Simulation summary

PBEsol predicts that the band of the symmetric N-C stretch of CH3 bonded to N (mixed with the rock of CH3 bonded to N; one mode per cell) at the reacting site after the step Si-H* + Mo(NtBu)2(NMe2)2 → Si-Mo(NtBu)2(NMe2)* + HNMe2 on dimerized Si(100) slab (2×1 reconstruction, one terminal H per dimer atom) (cell covering 1.2 square nanometres) (remark: the product may have lower forms) has a harmonic frequency of 976 cm⁻¹. HSE06 at r²SCAN's lattice predicts that Si_La–Vac_La in hexagonal lanthanum(III) oxide (charge -2, C1 but nearly Cs symmetry, local vibrational mode: the 2nd highest of 5, mainly a stretch of O-Si) (remark: its lab check passed, but had no case like this) has a harmonic vibrational frequency of 838 cm⁻¹. PBEsol predicts that the band of the Zr-O stretch of O bonded to Mo and Zr (mixed with the antisymmetric Zr-O stretch of O bonded to Mo and three Zr; Mo-O stretch of O bonded to Mo and three Zr; one mode per cell) at the reacting site after the step O-H* + MoO2Cl2 → O-MoO2Cl* + HCl on hydroxylated monoclinic ZrO2(-111), with 4.5 bridging OH per nm² (1.3 nm² cell) (remark: such values missed their lab check in r2SCAN+rVV10; the product may have lower forms; less sure, as it couples to atoms that were held) has a harmonic frequency of 484 cm⁻¹. rev-vdW-DF2 gives the band of the torsion of OH bonded to Si (one mode per cell) at the reacting site before the step Hf-O-H* + HfCl4 → Hf-O-HfCl3* + HCl (earlier: HfCl4 binds at O-H and loses Cl as HCl, then H2O replaces the grafted group's Cl with OH, releasing HCl (three times)) on hydroxylated (101) face of α-cristobalite SiO2 with 4.9 OH nm⁻² present as single silanols (cell covering 1.6 square nanometres) (remark: such values missed their lab check in r2SCAN+rVV10) a harmonic frequency of 799 cm⁻¹. rev-vdW-DF2 predicts that the band of the bend of OH bonded to Al and Zn (the lower in wavenumber of 2 such; one mode per cell) at the reacting site after the step O-AlCl2* + H2O → O-AlCl(OH)* + HCl (earlier: AlCl3 monomer binds at O-H and loses Cl as HCl) on amorphous InGaZnO4 with a surface OH density of 6.9 nm⁻² (cell covering 1.2 square nanometres) (remark: such values missed their lab check in r2SCAN+rVV10; one small patch, and a learned potential made the glass; the product may have lower forms) has a harmonic frequency of 473 cm⁻¹. rev-vdW-DF2 predicts that the band of the bend of OH bonded to two Al (the higher in wavenumber of 2 such; 2 modes per cell) at the reacting site after the step O-H* + HfBr4 → O-HfBr3* + HBr on hydroxylated α-Al2O3(0001) with a bridging OH density of 15.3 nm⁻² (cell covering 1.4 square nanometres) (remark: such values missed their lab check in r2SCAN+rVV10; the product may have lower forms) has a mean harmonic wavenumber weighted by IR intensity of 924 cm⁻¹. r²SCAN+rVV10 gives the band of the Si-H stretch of SiH bonded to Ge and two Si (mixed with the Si-H stretch of SiH bonded to two Ge and Si; Si-H stretch of SiH bonded to three Ge; one mode per cell) on Si0.5Ge0.5(100)-(2×1), with one H on each dimer atom (1.2 nm² cell) (remark: one random arrangement of the alloy) a harmonic frequency of 2157 cm⁻¹, a Morse-corrected vibrational frequency of 2076 cm⁻¹ and a harmonic band position after H → D exchange of 1552 cm⁻¹. r²SCAN+rVV10 gives the band of the bend of OH bonded to two Hf (the 3rd highest in wavenumber of 3 such; one mode per cell) at the reacting site after the step O-H* + HfCl4 → O-HfCl3* + HCl on hydroxylated m-HfO2(-111) with 2.3 terminal and 2.3 bridging OH groups per nm² (cell covering 1.3 square nanometres) (remark: such values missed their lab check in r2SCAN+rVV10; the product may have lower forms) a harmonic frequency of 780 cm⁻¹. HSE06-D3(BJ) predicts that the band of the rock of CH3 bonded to Si (mixed with the antisymmetric Si-C stretch of CH3 bonded to Si; the 3rd highest in wavenumber of 3 such; one mode per cell) at the reacting site after the step SiMe3(NMe2) → SiMe3* + NMe2* on bare MgO(100) surface (cell covering 1.4 square nanometres) (remark: such values missed their lab check in r2SCAN+rVV10; the product may have lower forms) has a harmonic frequency of 699 cm⁻¹. r²SCAN+rVV10 gives the band of the antisymmetric N-H stretch of NH2 bonded to Hf (2 modes per cell) at the reacting site before the step N-H* + N-Hf(NH2)3* → (N)2Hf(NH2)2* + NH3 (earlier: HfCl4 binds at N-H and loses Cl as HCl, then NH3 replaces the grafted group's Cl with NH2, releasing HCl (three times)) on AlN(10-10), with one NH2 on each top Al and one H on each top N (0.9 nm² cell) a mean harmonic wavenumber weighted by IR intensity of 3569 cm⁻¹, a Morse-corrected vibrational frequency of 3411 cm⁻¹ and a harmonic band position after H → D exchange of 2626 cm⁻¹. PBEsol gives the band of the in-plane vibration of H bonded to three Mo (the highest in wavenumber of 3 such; one mode per cell) at the reacting site before the step SiH2* → SiH* + H* (earlier: SiH4 dissociates at its bond to H, then the fragment gives H to the face) on bare Mo(110) (1.1 nm² cell) (remark: such values missed their lab check in r2SCAN+rVV10) a harmonic frequency of 930 cm⁻¹. PBEsol at r²SCAN's lattice gives N_O–Si_Al in rhombohedral lanthanum aluminum oxide in R-3c (charge 0, C1 symmetry, local vibrational mode: the only one, mainly a stretch of Si-N) (remark: its lab check passed, but had no case like this) a harmonic vibrational frequency of 843 cm⁻¹. rev-vdW-DF2 gives the band of the Rh-C stretch of CH3 bonded to Al and Rh (one mode per cell) at the reacting site after the step AlMe3 → AlMe2* + Me* on clean Rh(111) surface (cell covering 1.0 square nanometres) (remark: such values missed their lab check in r2SCAN+rVV10; the product may have lower forms) a harmonic frequency of 416 cm⁻¹. rev-vdW-DF2 predicts that the band of the antisymmetric deformation of CH3 bonded to Ga (4 modes per cell) at the reacting site after the step GaMe3 → GaMe2* + Me* on bare Ru(0001) (1.0 nm² cell) (remark: such values missed their lab check in r2SCAN+rVV10; the product may have lower forms) has a mean harmonic wavenumber weighted by IR intensity of 1380 cm⁻¹. PBEsol gives the band of the antisymmetric N-H stretch of NH2 bonded to Hf (2 modes per cell) at the reacting site after the step N-Hf(NH2)(NEtMe)2* + NH3 → N-Hf(NH2)2(NEtMe)* + HNEtMe (earlier: Hf(NEtMe)4 binds at N-H and loses NEtMe as HNEtMe, then NH3 replaces the grafted group's NEtMe with NH2, releasing HNEtMe) on β-Si3N4(0001) with 6.0 NH2 and 6.0 NH per nm² (1.5 nm² cell) (remark: such values missed their lab check in r2SCAN+rVV10; the product may have lower forms) a mean harmonic wavenumber weighted by IR intensity of 3508 cm⁻¹.